Computed values

According to r2SCAN+rVV10, an Al(111)/hexagonal BN(0001) junction (remark: this method failed a lab check: work of separation) has an ideal work of separation of 0.34 J m-2.